formula & space group & theory & remark & formation energy [eV per atom] \\
\hline
In$_{5}$N$_{2}$P$_{2}$As & R3m, no. 160 & DFT-PBEsol & - & 0.1 \\
TiWSi & I4mm, no. 107 & RPA@r2SCAN & doubtful: it includes the strain energy of another functional's geometry & -0.3 \\